## KSn2Cl5 [I4/mcm], at 2 GPa
DFT (PBE) results
hole conductivity effective mass (directional harmonic mean): 1.270 m_0

## Al₈AsPSb₆ [No. 38], shear strain of +5.4% between the [001] and [100] directions
mBJ results
remark: doubtful
hole conductivity effective mass (directional harmonic mean): 0.388 m_0